| Crystal | Space group | Theory | Enthalpy of formation [eV atom⁻¹] |
|---|---|---|---|
| Hf3SnO8 | P-1, #2 | HSEsol | -3.2 |
| Zr6Sb2N | Amm2, #38 | r²SCAN | -0.7 |
| Fe3Pt4Cu | P4/mmm, #123 | r²SCAN | -0.3 |
| LiZrPd6 | Fm-3m, #225 | r²SCAN | -0.5 |